| crystal | case | method | remark | average tilt of the tails away from the perpendicular to the surface [deg] |
|---|---|---|---|---|
| clean Ru(0001) single-crystal surface | ordered monolayer of the phosphonic acid C12H27O3P (R-PO(OH)2 → RPO3H* + ½ H2, R = dodecyl), 4.54 molecules per nm², 2 per cell | rev-vdW-DF2 | this kind of calculation missed its lab check; such tilts were far too large | 41 |